Computed values

HoY₇O₁₂ (space group I2₁2₁2₁) by HSE06 -> κL along the highest-κL direction (BTE, HSE06, 300 K) 10.42 W m-1 K-1
Ca₂Ge₃O₈ (space group C2/m), temperature: 300 by HSE06 -> κL along the highest-κL direction (BTE, HSE06, 300 K) 9.84 W m-1 K-1, average isotopically pure lattice thermal conductivity at 300 K (BTE, HSE06) 7.60 W m-1 K-1, relative contribution of four-phonon processes to the scattering of heat-carrying modes at 300 K, from the Boltzmann transport equation with HSE06 5.9 %, Λ50 at 300 K (phonon BTE, HSE06) 42.6 nm, a-axis lattice thermal conductivity at 300 K (BTE, HSE06) 7.28 W m-1 K-1, BTE-calculated LTC along the b axis at 300 K using HSE06 6.19 W m-1 K-1
Ag2ZnSnS4 (space group I-4) by HSE06 -> κL along the highest-κL direction (BTE, HSE06, 300 K) 1.51 W m-1 K-1
CaZn₇O₈ (space group P3m1) by HSE06 -> κL along the highest-κL direction (BTE, HSE06, 300 K) 16.97 W m-1 K-1
Cd₂SiO₄ (space group Pnma), temperature: 300 by HSE06 -> κL along the highest-κL direction (BTE, HSE06, 300 K) 4.45 W m-1 K-1, average isotopically pure lattice thermal conductivity at 300 K (BTE, HSE06) 3.76 W m-1 K-1, relative contribution of four-phonon processes to the scattering of heat-carrying modes at 300 K, from the Boltzmann transport equation with HSE06 15.8 %, Λ50 at 300 K (phonon BTE, HSE06) 66.9 nm, a-axis lattice thermal conductivity at 300 K (BTE, HSE06) 3.37 W m-1 K-1, BTE-calculated LTC along the b axis at 300 K using HSE06 4.45 W m-1 K-1
forsterite (Mg₂SiO₄) (space group Pnma), temperature: 300 by HSE06 -> κL along the highest-κL direction (BTE, HSE06, 300 K) 12.17 W m-1 K-1, average isotopically pure lattice thermal conductivity at 300 K (BTE, HSE06) 9.64 W m-1 K-1, relative contribution of four-phonon processes to the scattering of heat-carrying modes at 300 K, from the Boltzmann transport equation with HSE06 4.7 %, Λ50 at 300 K (phonon BTE, HSE06) 25.0 nm, a-axis lattice thermal conductivity at 300 K (BTE, HSE06) 5.60 W m-1 K-1, BTE-calculated LTC along the b axis at 300 K using HSE06 10.64 W m-1 K-1; vs experiment: thermal conductivity = 3.3 W/(m K) (forsterite, ceramic)
BaMgScF₇ (space group P2₁/c) by HSE06 -> κL along the highest-κL direction (BTE, HSE06, 300 K) 1.44 W m-1 K-1
α-Ga₄GeO₈ by HSE06 -> κL along the highest-κL direction (BTE, HSE06, 300 K) 22.15 W m-1 K-1
LiNbN₂ (space group Pnma) by HSE06 -> κL along the highest-κL direction (BTE, HSE06, 300 K) 13.18 W m-1 K-1
ZrSi₂O₆ (space group C2/c), temperature: 300 by HSE06 -> κL along the highest-κL direction (BTE, HSE06, 300 K) 3.47 W m-1 K-1, average isotopically pure lattice thermal conductivity at 300 K (BTE, HSE06) 3.34 W m-1 K-1, relative contribution of four-phonon processes to the scattering of heat-carrying modes at 300 K, from the Boltzmann transport equation with HSE06 21.0 %, Λ50 at 300 K (phonon BTE, HSE06) 37.5 nm, a-axis lattice thermal conductivity at 300 K (BTE, HSE06) 3.18 W m-1 K-1, BTE-calculated LTC along the b axis at 300 K using HSE06 3.47 W m-1 K-1
Al₄Sb₃As (space group I4̄2m), temperature: 300 by HSE06 -> κL along the highest-κL direction (BTE, HSE06, 300 K) 42.20 W m-1 K-1, average isotopically pure lattice thermal conductivity at 300 K (BTE, HSE06) 41.76 W m-1 K-1, relative contribution of four-phonon processes to the scattering of heat-carrying modes at 300 K, from the Boltzmann transport equation with HSE06 16.0 %, Λ50 at 300 K (phonon BTE, HSE06) 380.4 nm, a-axis lattice thermal conductivity at 300 K (BTE, HSE06) 42.20 W m-1 K-1, BTE-calculated LTC along the b axis at 300 K using HSE06 42.20 W m-1 K-1
Lu₂HgO₄ (space group C2/m) by HSE06 -> κL along the highest-κL direction (BTE, HSE06, 300 K) 3.99 W m-1 K-1
HgCdTe₂ (space group R3m), temperature: 300 by HSE06 -> κL along the highest-κL direction (BTE, HSE06, 300 K) 1.96 W m-1 K-1, average isotopically pure lattice thermal conductivity at 300 K (BTE, HSE06) 1.89 W m-1 K-1, relative contribution of four-phonon processes to the scattering of heat-carrying modes at 300 K, from the Boltzmann transport equation with HSE06 33.0 %, Λ50 at 300 K (phonon BTE, HSE06) 58.2 nm, a-axis lattice thermal conductivity at 300 K (BTE, HSE06) 1.96 W m-1 K-1, BTE-calculated LTC along the b axis at 300 K using HSE06 1.96 W m-1 K-1
Ga₄GeSb₂Se (space group I4̄2m) by HSE06 -> κL along the highest-κL direction (BTE, HSE06, 300 K) 8.59 W m-1 K-1
LiAlSi (space group F-43m) by HSE06 -> κL along the highest-κL direction (BTE, HSE06, 300 K) 19.84 W m-1 K-1
CdZn2Te3 (space group Cc), temperature: 300 by HSE06 -> κL along the highest-κL direction (BTE, HSE06, 300 K) 6.84 W m-1 K-1, average isotopically pure lattice thermal conductivity at 300 K (BTE, HSE06) 6.56 W m-1 K-1, relative contribution of four-phonon processes to the scattering of heat-carrying modes at 300 K, from the Boltzmann transport equation with HSE06 15.9 %, Λ50 at 300 K (phonon BTE, HSE06) 168.0 nm, a-axis lattice thermal conductivity at 300 K (BTE, HSE06) 6.64 W m-1 K-1, BTE-calculated LTC along the b axis at 300 K using HSE06 6.07 W m-1 K-1